Simulation summary

PET-OMAD-S (machine-learned potential) run on MgCo6P4 (magnesium cobalt phosphide) in P-6m2, -1% strain applied along the [0001] axis finished: E_strain = 0.797 meV/atom, longitudinal stress in uniaxial tension (+) or compression (−) = -2.272 GPa
PET-OMAD-S (machine-learned potential) run on intermetallic Ag3CuAl8 in C222, under biaxial strain of +1.6% in the (001) plane finished: E_strain = 2.751 meV/atom, direction-averaged in-plane stress σip (positive for tension) = 1.572 GPa
PET-OMAD-S (machine-learned potential) run on intermetallic PdAu in R-3m, -1.2% strain applied along the [1-100] axis finished: E_strain = 0.794 meV/atom, longitudinal stress in uniaxial tension (+) or compression (−) = -1.363 GPa
DFT (PBEsol) run on ZrGeO4 in R-3m, shear strain of +2.4% between the [1-100] and [0001] directions finished: E_strain = 0.677 meV/atom, tangential stress = 0.357 GPa
MACE-MPA-0 (machine-learned potential) run on Cs2LaTa2O8 (cesium lanthanum tantalum oxide) in P4/mmm, uniaxial ε_[100] = +1.6%, ε⊥ = 0 finished: E_strain = 2.319 meV/atom, longitudinal stress in uniaxial tension (+) or compression (−) = 2.540 GPa
PET-OMAD-S (machine-learned potential) run on TiRuTe in F-43m, +4.5% biaxial strain in the (111) plane, other dimensions held finished: E_strain = 65.12 meV/atom, direction-averaged in-plane stress σip (positive for tension) = 11.46 GPa
DFT (PBEsol) run on AuInO2 in P63/mmc, -1.2% uniaxial strain along [11-20] finished: E_strain = 0.912 meV/atom, longitudinal stress in uniaxial tension (+) or compression (−) = -1.461 GPa
PET-OMat-S (machine-learned potential) run on CuCo5S8 (copper cobalt sulfide) in F-43m, under biaxial strain of +0.5% in the (111) plane finished: E_strain = 0.057 meV/atom, direction-averaged in-plane stress σip (positive for tension) = 0.565 GPa
PET-MAD-S 1.6 (machine-learned potential) run on Sc in R-3m, -1% biaxial strain in the (0001) plane finished: E_strain = 1.723 meV/atom, direction-averaged in-plane stress σip (positive for tension) = -1.103 GPa
SCAN run on NaAlTe2 (sodium aluminum telluride) in I4/mcm, uniaxial ε_[100] = +4.5%, ε⊥ = 0 finished: E_strain = 3.450 meV/atom, longitudinal stress in uniaxial tension (+) or compression (−) = 0.908 GPa
EAM (force field) run on intermetallic CoPdCu in P-3m1, under biaxial strain of -0.75% in the (0001) plane finished: E_strain = 1.270 meV/atom, direction-averaged in-plane stress σip (positive for tension) = -2.148 GPa
PET-MAD-S 1.6 (machine-learned potential) run on RuPtNi2Si4 (ruthenium platinum nickel silicide) in Pm, +3% strain applied along the [100] axis finished: E_strain = 2.738 meV/atom, longitudinal stress in uniaxial tension (+) or compression (−) = 2.197 GPa
DFT (PBE) run on BiSbTe3, two-dimensional (2D) nanosheet, strained +6% along both in-plane axes finished: E_strain = 45.27 meV/atom, mean in-plane 2D stress (positive = tensile) = 3.338 N/m
Tersoff (force field) run on SiGe in Pmma, shear strain of +5.4% between the [010] and [100] directions finished: E_strain = 7.963 meV/atom, tangential stress = 2.203 GPa
Tersoff (force field) run on 10H-SiC in P3m1, +3.6% strain applied along the [1-100] axis finished: E_strain = 18.27 meV/atom, longitudinal stress in uniaxial tension (+) or compression (−) = 15.61 GPa
PET-OMat-S (machine-learned potential) run on zinc blende CdS, uniaxial ε_[001] = +2%, ε⊥ = 0 finished: E_strain = 2.235 meV/atom, longitudinal stress in uniaxial tension (+) or compression (−) = 1.332 GPa
PET-OMat-S (machine-learned potential) run on GdAgGe (gadolinium silver germanide) in P-62m, under biaxial strain of +0.8% in the (0001) plane finished: E_strain = 0.821 meV/atom, direction-averaged in-plane stress σip (positive for tension) = 0.757 GPa
optB88-vdW run on BN in P-6m2, under biaxial strain of +3% in the (0001) plane finished: E_strain = 49.91 meV/atom, direction-averaged in-plane stress σip (positive for tension) = 28.25 GPa
PET-OMat-S (machine-learned potential) run on B5NP4 in Cm, -2% uniaxial strain along [010] finished: E_strain = 4.911 meV/atom, longitudinal stress in uniaxial tension (+) or compression (−) = -7.655 GPa
PET-MAD-S 1.6 (machine-learned potential) run on Zn5SSe2Te2 in R3m, -1.2% strain applied along the [11-20] axis finished: E_strain = 0.883 meV/atom, longitudinal stress in uniaxial tension (+) or compression (−) = -0.943 GPa
RPBE run on BaSrHf2O6 (barium strontium hafnium oxide) in P4/mmm, under biaxial strain of +1.6% in the (110) plane, other dimensions fixed finished: E_strain = 7.763 meV/atom, direction-averaged in-plane stress σip (positive for tension) = 5.262 GPa
GFN1-xTB (tight binding) run on WMoS4 (tungsten molybdenum sulfide), two-dimensional (2D) nanosheet, strained +1.5% along both in-plane axes finished: E_strain = 5.100 meV/atom, mean in-plane 2D stress (positive = tensile) = 1.742 N/m
MACE-MPA-0+D3(BJ) (machine-learned potential) run on GaIn5AsP2Sb3 in Pm, shear strain of +1.8% between the [010] and [001] directions finished: E_strain = 0.537 meV/atom, tangential stress = 0.322 GPa
rigid-ion Morse (force field) run on ringwoodite (Mg2SiO4), -1.6% strain applied along the [110] axis finished: E_strain = 2.062 meV/atom, longitudinal stress in uniaxial tension (+) or compression (−) = -4.331 GPa